Computed values

Crystal; Method; Remark; Minimum energy thermochemically required for the reaction at 0 K [eV]
GaCl(NH3)⁺ formation from gas-phase GaCl2(NH3) (e⁻ + GaCl2(NH3) → GaCl(NH3)⁺ + Cl + 2e⁻); B2GP-PLYP-D3(BJ)//ωB97X-D3(BJ); not checked against measurements; 10.60